Simulation summary

PBEsol on HSE06 geometries gives the (Au_Si–Fᵢ) defect complex in diamond cubic elemental silicon (charge 0, spin 1, about Cs symmetry, nucleus: Si with 4 Si at 2.36 Å, 3.71 Å from the atom with the most spin, mean of 4 alike) (remark: the ground state is unsure) a N↑ − N↓ in the atom's Voronoi cell of 0.022 electrons.
PBEsol on HSE06 geometries gives C on O's site next to a vacancy of O in HfO2 in Pca21 (charge -1, spin 1/2, on the O site with 3 Hf at a mean 2.10 Å and the O site with 4 Hf at a mean 2.18 Å, about C1 symmetry, nucleus: Hf with 5 O at 2.09 to 2.22 Å and 1 C at 2.10 Å, 3.91 Å from the atom with the most spin) (remark: this charge is never the stable one; the electron may be partly the host's own) a N↑ − N↓ in the atom's Voronoi cell of 0.135 electrons.
r2SCAN on HSE06 geometries predicts that the Zr_Si defect in α-quartz silicon(IV) oxide in P3₂21, no. 154 (charge -1, spin 1/2, about C2 symmetry, nucleus: Zr with 4 O at 2.00 to 2.02 Å, part of the defect and with the most spin) (remark: a lower, rearranged state exists) has a N↑ − N↓ in the atom's Voronoi cell of 0.608 electrons.
r2SCAN on HSE06 geometries predicts that the (P_Si–Hᵢ) defect complex in 4H-carborundum in P6₃mc, no. 186 (4H polytype, charge +1, spin 1/2, on the hexagonal site of Si, about C3v symmetry, nucleus: Si with 4 C at 1.86 to 1.93 Å, 2.65 Å from the atom with the most spin, mean of 3 alike) (remark: this charge is never the stable one) has a N↑ − N↓ in the atom's Voronoi cell of 0.032 electrons.
r2SCAN on HSE06 geometries gives a vacancy of N next to interstitial H in β-Si3N4 in P63/m (charge -1, spin 1/2, on the N site with 3 Si at a mean 1.74 Å, about C1 symmetry, nucleus: Si with 4 N at 1.71 to 1.74 Å, 5.48 Å from the atom with the most spin) (remark: this charge is never the stable one) a N↑ − N↓ in the atom's Voronoi cell of 0.011 electrons.